[PBEsol] Heusler AlCo2Ti, niobium at the aluminum position, 12.5% Nb-doped: DOS near E_F (about ±0.4 eV) = 0.650 states/eV per atom, spin polarization ratio near the Fermi energy = 31.69 %, total spin magnetic moment of the cell = 9.698 Bohr magnetons, largest on-site spin moment = 0.700 Bohr magnetons
[r²SCAN+D3(BJ)] Mo2Nb2S7Se (space group Pm, No. 6): length of lattice vector a = 5.677 Å, cell length b = 3.277 Å, c = 12.26 Å